First-principles data

According to r²SCAN+rVV10, PCl3 on β-Si3N4(0001) with surface coverages of 6.0 NH2/nm² and 6.0 NH/nm² (associative (non-dissociative) adsorption at 0.67 nm⁻²) has a surface deformation energy of 0.04 eV, an adsorbate preparation energy of 0.07 eV, an interaction energy of adsorbate and substrate frozen in their adsorbed geometries of -0.91 eV, a dispersion component of the adsorption energy from the nonlocal correlation functional of -0.37 eV, a ΔZPE_ads of 0.02 eV and a highest adsorbate harmonic frequency of 456 1/cm.

According to DFT (PBEsol), cation-deficient wurtzite ZnO with 2.08% of cation sites vacant to compensate Sc on 4.17% of cation sites (σ = 0, Zn45Sc2O48 SQS (one configuration), homogeneous P reversal, wurtzite → h-BN-like → inverted wurtzite) (remark: not checked against measurements) has a polarization reversal barrier of 91.8 meV per formula unit and a ΔE(reversed − initial), same dopant site occupancy of -0.4 meV per formula unit.

At the r2SCAN meta-GGA level, GaN (P63mc) with Mg on 2.08% of the Ga sites (9.2×10²⁰ cm⁻³) (periodic array of neutral dopants, at the undoped r2SCAN lattice, no spin-orbit coupling) (remark: the same calculation in HSE06 missed its lab check) shows an optical band gap widening of 0.247 eV, a m*h,opt of 1.56 m₀ and a bare plasma energy of 0.899 eV.

At the r²SCAN+rVV10 on rev-vdW-DF2 geometries level, an ordered monolayer of the amine C6H7N (R-NH2 → RNH2*, R = phenyl) on pristine (111) facet of Cu (areal density 3.64 nm⁻², 1-molecule supercell) (remark: not checked against measurements) shows an average reaction energy per adsorbate (uncoated surface and gas as reference, negative = favourable) of -1.02 eV and a substrate work function before coating of 4.95 eV.

At the HSE06 on r²SCAN geometries level, an O atom (bonded to 3 In at 2.07 to 2.11 Å) in amorphous In-Zn-O with In:Zn = 2:1 (quenched sample no. 2, free of defects) (remark: such values missed their lab check; a learned potential made the glass) shows a ¹⁷O quadrupolar coupling constant C_Q of 2.86 MHz.

According to PBE0-D3(BJ)/SMD//B3LYP-D4 with 12 explicit outer waters, the aqueous complexation reaction [In(H2O)6]³⁺ + H3SiO4⁻ = [In(H3SiO4)(H2O)5]²⁺ + H2O (ligand, in any protonation state: silicate) (remark: the same calculation in ωB97M-V/SMD missed its lab check; the method's mean absolute error on like measurements is 2.2 log units) has a log10 K_assoc at T = 25 °C of 4.9.

According to r²SCAN with HSE06 band edges, a B substitutional on Ti in rhombohedral barium titanium oxide (remark: the host's gap is unsure; the carriers probably lie mostly on the host's atoms; this method missed its lab check) has a (3+/2+) charge transition level above the VBM of 0.83 eV and a (3+/2+) charge transition level below the CBM of 3.13 eV.

According to DFT (PBEsol), ZrB2 (zirconium diboride) (space group P6/mmm) (structure type AlB2, shear plane (11-22), shear direction [-1-123], other σij = 0) (remark: not checked against measurements) has an engineering shear strain γm corresponding to the stress maximum of 35 %.

According to rev-vdW-DF2, atomic N adsorbed on bare cubic TaN(100), distorted (coverage 0.65 per nm²) (remark: the same calculation in r2SCAN+rVV10 missed its lab check; the thin slab distorts; the surface is metastable, as it has a lower form; a bond of the surface opens) has a binding energy to the surface (negative if bound) of -5.15 eV and an adsorption energy per half N2 molecule consumed, free N2 as reference of 0.01 eV.

At the optB88-vdW//rev-vdW-DF2 level, the reaction Ru(PhEt)(chd)* + O* → Ru(chd)* + cyclo[C(CH2CH3)(O)CHCHCHCHCH]* on Ru(0001) (PhEt: ethylbenzene, chd: 1,3-cyclohexadiene) (remark: the same calculation in rev-vdW-DF2 missed its lab check; the path may rise further; only an estimate, as no saddle converged) shows a barrier height from the separately adsorbed reactants of 2.00 eV.

According to DFT (PBEsol), antisite disorder in CuAl2 (space group I4/mcm) (long-range order parameter 0.74, where 1 is ordered and 0 random) has a root-mean-square displacement of atoms from their ideal lattice positions of 0.22 Å and a largest principal strain against the perfect crystal at equal volume (in any cell, uncertain by up to 2 points) of 1.3 %.

According to rev-vdW-DF2 on r²SCAN+rVV10 geometries, one Ar atom in sp²-hybridized amorphous BN (single-cell bottleneck, center-to-nearest-atom distance 2.09 Å in the pristine glass, closest approach 2.32 Å between Ar and B) (remark: not checked against measurements; the glass is a bond-switching model; bonds of the glass change; counted from a lower form of the glass; one of the path's saddles is unconfirmed, so the barrier may be too low) has an ETS − E_gas for permeation (TS: highest point of the easiest path through the glass, gas: free-gas reference state) of 4.13 eV and an overall diffusion barrier along the optimal minimum-energy path (MEP) through the glass, referenced to the lowest-energy site of 4.38 eV.

According to LAK ΔSCF on r²SCAN geometries, a Pt atom (bonded to 1 O at 2.08 Å and 9 Pt at 2.72 to 2.98 Å; in the electrode's outer plane) in a stack of pair of Pt(111) electrodes separated by amorphous Al2O3 (remark: atoms' shifts narrowly missed their lab check; one small model of the interface) has a shift in Pt 4f binding energy from its average over the electrode's interior platinum atoms of 0.19 eV.

At the HSE06-D3(BJ)//r²SCAN+rVV10 level, hydridodimethylaluminium adsorbed on methylated amorphous SiO2 with 2.8 Si-CH3/nm² and 1.4 OH/nm² (model of SiOCH) (1.45 nm² periodic slab model) (remark: not checked against measurements; one patch of a glass that a learned potential made; the slab may have a lower form) shows an energy of molecular adsorption, with negative values meaning bound of -1.16 eV.

At the harmonic transition-state theory on r²SCAN+rVV10//rev-vdW-DF2 level, the reaction Mo(acac)* → Mo(CH3C(O)CHC(CH2)O)* + H* on Mo(321) (acac: acetylacetonate) (remark: the same calculation in rev-vdW-DF2 missed its lab check on barriers) shows a 200 °C forward rate constant, log10(k/s⁻¹) of 8.7, a 300 °C forward rate constant, log10(k/s⁻¹) of 9.4, a 400 °C forward rate constant, log10(k/s⁻¹) of 9.9 and a log10 of the reverse reaction rate per site in s⁻¹ at unit coverages and 300 °C of 1.7.

At the r2SCAN meta-GGA level, an added B atom (bonded to 1 O at 1.49 Å, 3 Ti at 2.18 to 2.31 Å and 1 Hf at 2.36 Å; 1.6 Å into the orthorhombic Hf0.5Zr0.5O2 from the electrode's outer plane that the polarization points towards) at interstitial B (1.6 Å into the orthorhombic Hf0.5Zr0.5O2 from the electrode's outer plane that the polarization points towards) in a stack of TiN(111)/orthorhombic Hf0.5Zr0.5O2/TiN(111) stack with 5.6 additional O atoms per nm² (remark: one small model of the interface; the oxide has a head-to-head domain wall; includes a wider rearrangement of the stack; atoms move off their sites) shows a Bader atomic charge QB(B) in the electronic ground state of -0.98 e and a number of extra electrons on the core-ionised atom in bands within approximately 1 eV of the Fermi level of 0.00.

At the ωB97M-V//ωB97X-D3(BJ) level, gaseous SeBr3 (name: selenium tribromide) (remark: not checked against measurements) shows a VIE of 8.97 eV, a first adiabatic ionization energy of 7.84 eV, a VEA of 3.08 eV, an EA_ad of 3.94 eV and a vertical photodetachment energy of the anion of 4.37 eV.

At the ωB97M-V/SMD//B3LYP-D4 level, the H3PO4-facilitated splitting of the Si–N linkage of Si(NH2)3-NH2 (a molecular model of silicon nitride) by water in aqueous media (plus 3 explicit H2O, etchant conc. 1 M, proceeding associatively) (remark: this method missed its lab check) shows a third-intermediate (adduct) electronic energy relative to the reactants at infinite separation of -161.9 kJ mol⁻¹, an E_elec rel. to isolated reactants (TS4, Si-N breaking) of -109.6 kJ mol⁻¹ and an Eel(product complex) − Eel(separated reactants) of -219.5 kJ mol⁻¹.

According to RPBE//r²SCAN+rVV10, the reaction Cl(g) → Cl(surface) on initially bare W(110), after adsorbing 10.6 Cl per nm² (0.85 nm² cell) (remark: r2SCAN+rVV10 missed its lab check) has a mean differential reaction energy over the range from zero to this coverage of -3.15 eV.

According to r²SCAN on r²SCAN+rVV10 geometries, the reaction Si-CH3 + H2 → Si-H + CH4 of one molecule with one Si-CH3 bond in Si40C44H60 model of a-SiC:H at 42 at% H (at one 1.89 Å bond picked for a low transition state, with the attacked Si bonded to 3 C and 1 Si, and the leaving C to 3 H and 1 Si at angles of 107°, 107° and 119° to the bond) (remark: the same calculation in r2SCAN+rVV10 missed its lab check on reaction energies; the glass is a bond-switching model) has an energy change on reaction (starting from the free gas and the empty glass, by-product lost to the gas phase, negative if energetically favoured) of -0.59 eV.

According to PBE0-D3(BJ)//ωB97X-D3(BJ), the removal of PH3 from gaseous ZnCl2(PH3) to leave ZnCl2 (remark: not checked against measurements) has a bond dissociation energy (BDE) at 0 K of 0.46 eV.

At the rev-vdW-DF2 level, the band of the symmetric C-H stretch of CH3 bonded to Si (3 modes per cell) at the reacting site after the step O-H* + SiMe3(NMe2) → O-SiMe3* + HNMe2 on hydroxyl-covered monoclinic HfO2(001) with 7.6 bridged OH groups per nm² (slab model with a cell area of 1.1 nm²) (remark: the product may have lower forms) shows an average length of the stretching bonds of 1.103 Å.

According to r²SCAN ΔSCF, a N substitutional on O in ZrSiO4 (zirconium orthosilicate) (space group I4_1/amd) (charge -1, atom: O with 1 Si at 1.64 Å and 2 Zr at 2.08 to 2.32 Å, 2.5 Å from the defect) (remark: such values missed their lab check) has an O 1s core-level shift relative to the perfect crystal of -0.63 eV, an initial-state contribution to the O 1s core-level shift relative to the perfect crystal of -0.53 eV and a final-state relaxation contribution to the O 1s BE shift from the perfect-lattice value of -0.10 eV.

At the r²SCAN-D4//ωB97X-D3(BJ) level, gaseous IrH2Cl3 (remark: a species has a lower, rearranged form; strong spin-orbit coupling is left out) shows a singlet–triplet splitting E(T) − E(S) of 7.2 kJ mol⁻¹.